Computed values

[HSE06] Ba4Ta2O9 (No. 176): calculated largest spacing between adjacent energy levels near the Fermi level = 5.614 eV, calculated HOMO-LUMO energy gap ΔEHL = 5.614 eV
[HSE06] Si3C (No. 146), neutral missing Si atom (site 1 of 5), simulation box of 48 atoms (remark: doubtful: a label or description may not fit the structure that was computed): calculated largest spacing between adjacent energy levels near the Fermi level = 0.761 eV, calculated HOMO-LUMO energy gap ΔEHL = 0.000 eV
[HSE06] MgIn2SnO6 (No. 146): calculated largest spacing between adjacent energy levels near the Fermi level = 3.418 eV, calculated HOMO-LUMO energy gap ΔEHL = 3.418 eV
[HSE06] cobalt dicyanamide (No. 58), Fe-for-Co substitution, 1-in-4 replacement: calculated largest spacing between adjacent energy levels near the Fermi level = 3.644 eV, calculated HOMO-LUMO energy gap ΔEHL = 3.644 eV, total spin magnetic moment of the cell = 3 μB, largest local spin magnetic moment μ_spin = 0.894 μB
[HSE06] Sr4GeTeI2 (No. 10): calculated largest spacing between adjacent energy levels near the Fermi level = 0.698 eV, calculated HOMO-LUMO energy gap ΔEHL = 0.698 eV
[HSE06+D3(BJ)] bromine monochloride (No. 63), neutral missing Br atom, simulation box of 32 atoms: calculated largest spacing between adjacent energy levels near the Fermi level = 2.606 eV, total spin magnetic moment of the cell = 1 μB, largest local spin magnetic moment μ_spin = 0.114 μB
[DD-r²SCANH] calcium nitride (No. 12), Si-for-N substitution (site 2 of 3), 1-in-12 replacement: calculated largest spacing between adjacent energy levels near the Fermi level = 1.590 eV, calculated HOMO-LUMO energy gap ΔEHL = 1.590 eV, total spin magnetic moment of the cell = 1 μB, largest local spin magnetic moment μ_spin = 0.401 μB; vs expt.: undoped Ca3N2 (α, anti-bixbyite, Ia-3): band gap 1.55 eV
[HSE06] Sc4InAlN6 (P3m1), Hg substituting for In, 1 in 4: calculated largest spacing between adjacent energy levels near the Fermi level = 1.516 eV, calculated HOMO-LUMO energy gap ΔEHL = 0.000 eV